First-principles data

| crystal | symmetry | case | method | remark | result |
|---|---|---|---|---|---|
| TaCo2 | Fd-3m | In substituting for Co, 1 in 16 | HSE | doubtful | net spin moment of the cell 34.44 μB |
| LaAg$_{2}$Zn$_{2}$ | I4/mmm, No. 139 | (100) surface plane, d$_{slab}$ = 6.4 Å | MACE-MPA-0 (machine-learned potential) | - | surface energy 0.82 J/m2 |